{"compound": "La2Sb(101) surface", "space_group": "I4/mmm, #139", "system": "terminated by La over La and Sb", "method": "r²SCAN+rVV10", "vacuum work function [eV]": 2.8}
{"compound": "Pb3Zr5Se(11-22) surface", "space_group": "P63/mcm, #193", "system": "terminated by Pb over 2 Zr", "method": "r2SCAN", "vacuum work function [eV]": 3.9}
{"compound": "antiperovskite SnY3C(100) surface", "system": "terminated by YSn over Y2C", "method": "r2SCAN", "vacuum work function [eV]": 3.0}
{"compound": "Ba12V4O19", "space_group": "C2/m", "system": "(110) surface, ending in 2 Ba (out of Ba4O) over O", "method": "r2SCAN", "vacuum work function [eV]": 2.2}
{"compound": "NiAs-type NbS", "space_group": "P63/mmc", "system": "(10-10) surface, ending in S over 2 Nb", "method": "r2SCAN", "vacuum work function [eV]": 4.1}
{"compound": "Mn3SbTe3(10-10) surface", "space_group": "P63/m, #176", "system": "terminated by Te over Sb", "method": "r²SCAN+rVV10", "vacuum work function [eV]": 4.9}
{"compound": "ZrAgAl", "space_group": "P-6m2", "system": "(0001) surface, ending in Zr over AgAl", "method": "r2SCAN", "vacuum work function [eV]": 2.8}
{"compound": "Ba3Al2Sn2", "space_group": "Immm", "system": "(011) surface, ending in half a plane of Ba over Ba and Sn", "method": "r2SCAN", "vacuum work function [eV]": 2.1}
{"compound": "LaIr2Si2", "space_group": "I4/mmm", "system": "(001) surface, ending in half a plane of La over Si", "method": "r2SCAN", "vacuum work function [eV]": 2.3}
{"compound": "Ir2WTi3(110) surface", "space_group": "Cmmm, #65", "system": "terminated by a half layer of Ir over Ti and W", "method": "r2SCAN", "vacuum work function [eV]": 4.3}
{"compound": "cubic Laves phase Mo2Hf(111) surface", "system": "terminated by a half layer of Hf over 3 Mo", "method": "r2SCAN", "vacuum work function [eV]": 3.8}
{"compound": "YPd2Ge2", "space_group": "I4/mmm", "system": "(101) surface, ending in half a plane of Y over Pd", "method": "r2SCAN", "vacuum work function [eV]": 3.6}
{"compound": "antiperovskite SnSc3C(110) surface", "system": "terminated by ScSnC over 2 Sc", "method": "r2SCAN", "vacuum work function [eV]": 4.2}
{"compound": "ThCr2Si2-type Co2LaSi2(001) surface", "system": "terminated by La over Si", "method": "r2SCAN", "vacuum work function [eV]": 2.3}
{"compound": "Nb3TiN4(221) surface", "space_group": "Pm-3m, #221", "system": "terminated by TiNbN2 over Nb2N2", "method": "r2SCAN", "vacuum work function [eV]": 4.4}
{"compound": "Ni4PdAlP", "space_group": "P4/mmm", "system": "(100) surface, ending in Ni2Al over Ni2PdP", "method": "r2SCAN", "vacuum work function [eV]": 4.4}